Simulation summary

r2SCAN (our DFT code, free layers: 2, k points: 12, layers: 4, vacuum ang: 18) run on oxygen on Sc(0001) at -2.5% strain finished: E_ads(O) at 1/4 ML = -6.70 eV, energy of adsorption of additional oxygen from 1/4 up to 1/2 monolayer coverage = -6.71 eV, differential O adsorption energy from 1/2 to 1 ML = -6.70 eV, work function at 1/4 ML relative to the clean surface = -0.11 eV
PET-MAD (a learned potential) run on O/Cu(111) at +2% strain finished: E_ads(O) at 1/4 ML = -2.80 eV, energy of adsorption of additional oxygen from 1/4 up to 1/2 monolayer coverage = -1.52 eV, differential O adsorption energy from 1/2 to 1 ML = 0.212 eV, ν(O–surface) at 1/4 ML coverage = 452 cm-1
r2SCAN run on O-decorated Σ17(530) boundary in Cu (interstitial position 1) finished: per-defect segregation energy = -1.20 eV, EGB = 0.426 J/m^2, GB expansion eGB = 0.442 angstrom, specific GB resistivity γ = 0.4657 fΩ m²
r2SCAN (VASP, relaxed, k points: 4, spin orbit: False) run on In for Si in plane 4 (site 1, with 4 Si as neighbours) at a contact of amorphous Pt0.50Si0.50 on Si, sample 1 finished: energy change on segregation from the bulk = -0.217 eV, ΔSBH for electrons = -0.127 eV, volume expansion caused by the dopant = 10.2 Å^3
PET-MAD (a learned potential) run on (112̄4) grain boundary in Ru with interstitial S at site 1 and substitutional S at the tight site finished: per-defect segregation energy = -0.987 eV, EGB = 0.717 J/m^2, GB expansion eGB = 0.988 angstrom
PET-MAD (a learned potential, unrelaxed) run on amorphous Ti₀.₅₀Si₀.₅₀ contact on Si (sample 17) with S in place of the Si atom at site 9 in the film (adjacent to 6 Ti and 3 Si) finished: energy change on segregation from the bulk = -0.901 eV
r2SCAN (our DFT code, free layers: 2, layers: 4, spin orbit: False) run on oxygen on a monolayer of V on Pt(111) at -3% strain finished: E_ads(O) at 1/4 ML = -5.83 eV, work function at 1/4 ML relative to the clean surface = -0.23 eV
r2SCAN (VASP) run on O adlayer on a monolayer Al film on the V(110) substrate finished: E_ads(O) at 1/4 ML = -4.36 eV, energy of adsorption of additional oxygen from 1/4 up to 1/2 monolayer coverage = -4.33 eV, differential O adsorption energy from 1/2 to 1 ML = -4.81 eV, work function at 1/4 ML relative to the clean surface = 0.18 eV, ν(O–surface) at 1/4 ML coverage = 431 cm-1
a tunnelling model on r2SCAN (VASP, relaxed, k points: 4) run on phosphorus impurity occupying silicon site 1 in plane 4, surrounded by 4 Si, at an amorphous Co₀.₅₀Si₀.₅₀ contact on silicon (sample 2) finished: log10 of the specific contact resistivity in Ω·cm² = -9.45
r2SCAN (VASP, relaxed) run on indium impurity occupying silicon site 2 in plane 3, surrounded by 4 Si, at an amorphous Ti₀.₅₀Si₀.₅₀ contact on silicon (sample 26) finished: energy change on segregation from the bulk = -1.32 eV, ΔSBH for electrons = 0.295 eV, volume expansion caused by the dopant = 8.36 Å^3
HSE06 run on Si⁰–Si²⁺–O diffusion pathway for lithium at the interface between (001) silicon and SiO₂ (model A, entry 10: Si–Si = 2.37 Å, Si–O–Si = 138°) subjected to +6.0% strain finished: energy after the jump minus energy before = -0.599 eV, migration barrier = 0.156 eV
the mean of r2SCAN and BEEF-vdW run on atomic oxygen on the Re monolayer supported on Pt/Pd(111) at a strain of -2% finished: E_ads(O) at 1/4 ML = -3.33 eV, energy of adsorption of additional oxygen from 1/4 up to 1/2 monolayer coverage = -3.21 eV, differential O adsorption energy from 1/2 to 1 ML = -2.91 eV, ν(O–surface) at 1/4 ML coverage = 523 cm-1, ΔE for exchanging the top two layers in the presence of oxygen = 0.80 eV atom⁻¹
r2SCAN run on Mo Σ9(114) GB + V_Mo (tight site) finished: per-defect segregation energy = -3.02 eV, EGB = 2.13 J/m^2, GB expansion eGB = 0.317 angstrom, specific GB resistivity γ = 0.9017 fΩ m²
a tunnelling model on r2SCAN (VASP, relaxed) run on Se substituting for Si in plane 3 (site 1, 4 Si neighbors) at the a-Ti₀.₅₀Si₀.₅₀/Si interface, wide sample 1 finished: log10 of the specific contact resistivity in Ω·cm² = -9.43
HSE06 run on C migration along O–Si⁴⁺–O at the Si(001)/SiO₂ interface (model A, site 31, Si–O–Si angles 161° and 148°) finished: energy after the jump minus energy before = -0.651 eV, migration barrier = 2.40 eV
the mean of r2SCAN and BEEF-vdW run on O/Ir(111) at +5% strain finished: E_ads(O) at 1/4 ML = -2.14 eV, energy of adsorption of additional oxygen from 1/4 up to 1/2 monolayer coverage = -1.46 eV, differential O adsorption energy from 1/2 to 1 ML = -1.04 eV, work function at 1/4 ML relative to the clean surface = -0.05 eV, ν(O–surface) at 1/4 ML coverage = 387 cm-1, ΔE for exchanging the top two layers in the presence of oxygen = 0.00 eV atom⁻¹
HSE06 run on Sb hopping along Si⁴⁺-O-Si⁴⁺ in amorphous SiO2, model A (across 1: Si-O-Si 119°) finished: formation energy with respect to the atom in crystalline silicon = 3.41 eV, energy after the jump minus energy before = -0.295 eV, migration barrier = 0.289 eV
a tunnelling model on r2SCAN (VASP, relaxed, force limit: 0.015) run on amorphous Ni₀.₅₀Si₀.₅₀ contact on Si (sample 3) with C in place of the Si atom at site 2 in the film (adjacent to 3 Ni and 2 Si) finished: log10 of the specific contact resistivity in Ω·cm² = -8.92
a tunnelling model on r2SCAN (our DFT code, unrelaxed) run on Ga for Ge in the film (site 3, with 4 Ti, 2 Ge and 1 Si as neighbours) at a contact of amorphous Ti0.50(Si,Ge)0.50 on Si0.5Ge0.5, sample 4 finished: log10 of the specific contact resistivity in Ω·cm² = -9.06
r2SCAN (VASP, relaxed) run on substitutional aluminum impurity at the Si₀.₅Ge₀.₅/amorphous Ti₀.₃₃(Si,Ge)0.67 junction (sample 3, atomic plane 1, germanium site 3, adjacent to 2 titanium, 1 germanium and 2 silicon atoms) finished: energy change on segregation from the bulk = -0.61 eV, ΔSBH for electrons = 0.244 eV, volume expansion caused by the dopant = 0.0228 Å^3
PET-MAD (a learned potential) run on Si hopping along S(for O)-Pb(for Si⁴⁺)-O at a rough Si(001)/SiO2 interface (around 13: Si-O-Si 132° and 121°) finished: formation energy with respect to the atom in crystalline silicon = 2.06 eV, energy after the jump minus energy before = -1.51 eV
HSE06 (our DFT code) run on oxygen on a monolayer of Pt on Au(111) finished: E_ads(O) at 1/4 ML = -1.56 eV, work function at 1/4 ML relative to the clean surface = 0.00 eV
PET-MAD (a learned potential) run on O adlayer on a monolayer Hf film on the Ir(111) substrate finished: E_ads(O) at 1/4 ML = -5.89 eV, energy of adsorption of additional oxygen from 1/4 up to 1/2 monolayer coverage = -5.06 eV, differential O adsorption energy from 1/2 to 1 ML = -4.78 eV, ν(O–surface) at 1/4 ML coverage = 568 cm-1
r2SCAN (CP2K, on a learned potential's structure) run on Cu Σ5(210) GB with two O interstitials (sites 1 and 2) and substitutional S (compressed site) finished: specific GB resistivity γ = 18.94 fΩ m²